{"compound": "CaRuO3", "space_group": "Pnma", "system": "(001) surface, 10.6 Å film", "method": "DFT (PBEsol)", "remark": "doubtful: the result may have an error that comes from the set-up or the analysis", "largest on-site spin moment [μ_B]": 1.109}
{"compound": "rhombohedral intermetallic CaCu₂Al", "space_group": "R3m, no. 160", "system": "(112̄0) face, 10.4 Å slab", "method": "HSE12s", "computed energy band gap [eV]": 0.00}
{"compound": "tetragonal VNi₂Si₃ (vanadium nickel silicide)", "space_group": "P4̄m2, no. 115", "system": "neutral Si on the vanadium site (Si_V), 24-site supercell", "method": "PBEsol+DMFT", "largest long-lived d-shell local moment in the paramagnetic state [μ_B]": 0.822, "maximum instantaneous local moment of a d shell [μ_B]": 2.057}
{"compound": "tetragonal Ta₂Se (tantalum selenide)", "space_group": "P4/nmm, no. 129", "system": "two-dimensional structure, layer count 2", "method": "rMS-RPBEl", "workfunction [eV]": 3.51}
{"compound": "tetragonal intermetallic MoIr₅Al₄", "space_group": "P4/mmm, no. 123", "method": "DFT (PBEsol)", "min. optical phonon freq. at Γ (imag. as negative) [cm-1]": 63.63}
{"compound": "hexagonal Ni₂SnSb (nickel tin antimonide)", "space_group": "P6̄m2, no. 187", "system": "(112̄0) face, 3.9 Å slab", "method": "DFT (r2SCAN)", "specific surface energy [J/m²]": 1.01}
{"compound": "Cd2Ga8Sb8TeS", "space_group": "Pm", "method": "PET-OMAD-S (machine-learned potential)", "bulk modulus B0 [GPa]": 47}
{"compound": "monoclinic Sn₂SiGe₄C", "space_group": "Pm, no. 6", "method": "DFT (r2SCAN)", "computed energy band gap [eV]": 0.00}